Nb1 Pt2 [#71], (100) surface, 7.0 Å film by r²SCAN → mean distance to the nearest neighbour 2.672 Å, distance between the film's outermost nuclei 5.478 Å, shortest distance between two atoms 2.642 Å
O1 Ti1 Zr3 [#221] by HSE → density of states within about 0.4 eV of the Fermi level 0.615 states/eV per atom
Ca1 O5 Sr4 [#87], (110) surface, 16.9 Å film by GGA-PBEsol → surface energy 0.9 J/m²
Hg3 S4 Zn1 [#8], (010) surface, 4.0 Å film by HSE → computed smallest direct gap 2.381 eV
Co1 Fe3 Nb2 [#166], Pt_Co, 1 in 4 by r²SCAN → substitution energy -0.7 eV
Rh5 Sc4 Zr1 [#123] by HSE (remark: doubtful: it includes the strain energy of another functional's geometry) → energy of formation -1.2 eV per atom
Al1 Ga5 Sc2 [#55], neutral V_Sc, 32-atom cell, from the pure elements by r²SCAN+SOC (remark: doubtful: it includes the strain energy of another functional's geometry) → defect formation energy 2.2 eV
Br2 I4 Rb2 Tc1 [#12] by GGA-PBEsol → density of states within about 0.2 eV of the Fermi level 1.209 states/eV per atom
Co3Pt4Ni2 [C2/m], (100) surface, 7.8 Å film by HISS → density of states within about 0.2 eV of the Fermi level 0.248 states/eV per atom, spin polarisation near the Fermi level 11.28 %, largest spin moment on one atom 2.626 μB
β-B3Si by r²SCAN+rVV10 → energy of formation 0.0 eV per atom
tetragonal PbTiO3, As_Ti, 1 in 8 by HSE → substitution energy 7.4 eV
Co9 Gd1 Si2 [#141], Pd_Co (12-fold site), 1 in 18 by r²SCAN → density of states within about 0.4 eV of the Fermi level 0.949 states/eV per atom, spin polarisation near the Fermi level -54.15 %, net spin moment of the cell 34.85 μB, largest spin moment on one atom 6.660 μB
Au1 O2 Y1 [#166] by r²SCAN+rVV10 → computed widest gap near the Fermi level 2.947 eV, computed gap between filled and empty levels 2.947 eV
F1 Lu1 O3 Se1 [#11], (010) surface, 13.8 Å film by r²SCAN+D4 (remark: doubtful: it includes the strain energy of another functional's geometry) → surface energy 0.6 J/m²
As2 Ba1 Cd1 Sr1 [#36], (100) surface, 4.5 Å film by TM → ionization potential 2.6 eV
MgNb2Ir3 [P4/mmm], (110) surface, 4.1 Å film by HSE (remark: doubtful: it includes the strain energy of another functional's geometry) → surface energy 2.2 J/m²
H4 Na2 Pd1 [#139], neutral V_Na, 28-atom cell by SCAN → computed widest gap near the Fermi level 2.566 eV, computed gap between filled and empty levels 0.000 eV
Br7 Mn2 Rb3 [#139], neutral V_Mn, 24-atom cell, from the pure elements by r²SCAN+rVV10 (remark: not the ground state) → defect formation energy 3.2 eV
Li2 Sc1 Se4 Y1 [#10], neutral Li_Y, 32-atom cell, from the pure elements by PET-OMat-S+D3(BJ) (machine-learned potential) → defect formation energy 4.3 eV
Ge4 Hf1 Ti6 Zr1 [#38] by SCAN (remark: doubtful: it includes the strain energy of another functional's geometry) → energy of formation -0.7 eV per atom
Al7 Cd1 In6 Mg2 Sr4 [#38], middle pair by optB88-vdW → density of states within about 0.4 eV of the Fermi level 0.275 states/eV per atom
Co1 Ni1 Ta1 [#107] by PBEsol+DMFT → largest lasting moment of a d shell in the paramagnet 0.366 μB, largest instantaneous moment of a d shell 1.451 μB, mass enhancement of the quasiparticles 1.517
tetragonal GeP, neutral P_i, 32-atom cell by r²SCAN → largest shift of a host atom 1.127 Å
S1 Se1 Zr1 [#10], neutral V_S, 24-atom cell, from the pure elements by SevenNet-l3i5 (machine-learned potential) (remark: doubtful: it includes the strain energy of another functional's geometry) → defect formation energy 2.2 eV